Simulation summary

compound, symmetry, case, functional, surface energy per unit area [J/m2]
LiErS2, R-3m, "(11-20) surface, 3.9 Å film", SevenNet-l3i5 (machine-learned potential), 0.67